Simulation summary

Q: What does PET-OMat-S (machine-learned potential) give for LaYCo (space group No. 71)?
A: The heat of formation is -0.12 eV per atom.

Q: What does CHGNet 0.3.0 (machine-learned potential) give for MnRu2Sb (space group R-3m)?
A: The maximum phonon frequency at Γ (simulation cell) is 105.0 cm-1.

Q: What does r2SCAN+D3(BJ)-ATM give for ordered MgS0.8Te0.2 (space group No. 119)?
A: The ε(0) is 6.6.

Task: estimate the HISS result for α-SnS (space group Pnma).
Answer: calculated smallest valence-to-conduction band gap at the same k-point 1.968 eV
Experiment gives it a smallest direct gap of 1.3 eV (orthorhombic, approximate).

Q: What does Tersoff (force field) give for ordered Ge0.75Si0.25 (space group No. 51) (+1.5% (010) biaxial strain)?
A: The E(ε) − E(0) is 5.468 meV/atom and the mean biaxial stress (tension positive) is 2.598 GPa.

Task: estimate the RS-DDH result for In2Al3As3P2 (space group No. 160) (+0.5% (0001) biaxial strain).
Answer: calculated smallest valence-to-conduction band gap at the same k-point 2.019 eV

Task: estimate the PET-MAD-S 1.6 (machine-learned potential) result for Na2AcYS4 (space group No. 10) (at a pressure of 6 GPa) (remark: without LO-TO splitting).
Answer: highest phonon wavenumber at q = 0 (without LO–TO splitting) 322 cm-1

Q: What does PBEsol give for TaNbWC3 (space group No. 42)?
A: The calculated energy band gap is 0.00 eV.

Task: estimate the rMS-RPBEl result for TiHfGaAl (space group No. 47) (using the TiNbGaAl cell parameters).
Answer: DOS near E_F (about ±0.2 eV) 0.636 states/eV per atom and mean Fermi velocity ⟨v_F⟩ 4.936 10⁵ m/s

Task: estimate the r²SCAN result for ZnAl4As4S (space group No. 160) (+1.6% (0001) biaxial strain).
Answer: calculated energy band gap 1.88 eV

Task: estimate the vdW-DF2 result for Mn3Si (trimanganese silicide) (space group No. 194) (remark: not the ground state).
Answer: heat of formation -0.07 eV per atom
In experiments on Mn3Si (Fm-3m), the formation enthalpy is -137 kJ/mol (298 K).

Task: estimate the DD-PBE0 result for NaCuSe (space group No. 63).
Answer: calculated smallest valence-to-conduction band gap at the same k-point 3.274 eV

Task: estimate the r²SCAN result for HgP2 (space group No. 33) (remark: doubtful).
Answer: electron band mass 0.24 m_0

Q: What does LDA give for NbO2 (space group Pa-3)?
A: The DOS near E_F (about ±0.4 eV) is 0.842 states/eV per atom.

Task: estimate the PBEsol result for RuAl2 (space group Fddd) (+1.5% uniaxial strain along [010], other dimensions held) (remark: without LO-TO splitting).
Answer: highest phonon wavenumber at q = 0 (without LO–TO splitting) 467 cm-1

Task: estimate the r²SCAN result for BaMgGaSn2 (space group No. 119).
Answer: volume 28.6 Å³/atom

Task: estimate the rVV10 result for HfZrPtS6 (space group No. 156) (+1.5% (0001) biaxial strain).
Answer: calculated smallest valence-to-conduction band gap at the same k-point 1.083 eV

Q: What does HSE06+BSE give for rock-salt strontium oxide (+0.5% axial strain in the [110] direction)?
A: The lowest direct exciton binding energy is 0.431 eV, the E_opt (first bright exciton) is 4.433 eV and the BSE refractive index at 589 nm is 2.070.
Experiment gives unstrained SrO (rock-salt, Fm-3m) a refractive index of 1.88 (at 535 nm).

Q: What does PBEsol give for LaY4Cd (space group P4/mmm) (remark: without LO-TO splitting)?
A: The highest phonon wavenumber at q = 0 (without LO–TO splitting) is 133 cm-1.

Task: estimate the r²SCAN result for Nb3VSn2 (space group Amm2) (on the lattice of HfNb3Sn2).
Answer: average distance from each atom to its closest neighbor 2.898 Å and V-site bond length averaged over the 14 nearest neighbours 3.150 Å

Q: What does rev-vdW-DF2 give for CdInGaSnAs4 (space group No. 82)?
A: The volume is 28.1 Å³/atom.

Task: estimate the r2SCAN+D4 result for Sr2CaSbBr2Cl (space group No. 123).
Answer: hole effective mass (harmonic mean over directions) 0.360 m_0 and maximum phonon frequency at Γ (simulation cell) 196.8 cm-1

Task: estimate the PBEsol result for TiTaSi (space group No. 129) (remark: without LO-TO splitting).
Answer: highest phonon wavenumber at q = 0 (without LO–TO splitting) 390 cm-1

Task: estimate the LDA result for Sr4Ag (space group No. 221).
Answer: lowest zone-center optical phonon frequency (negative if imaginary) 40.48 cm-1